Simulation summary

Formula; Space group; Theory; r.m.s. velocity on the Fermi surface [10⁵ m/s]; Plasma frequency along the a axis [eV]; Plasma frequency along the b axis [eV]; ħω_p,c [eV]
Sc4Zr5; P-6m2; r2SCAN meta-GGA; 2.27; 2.31; 2.31; 2.22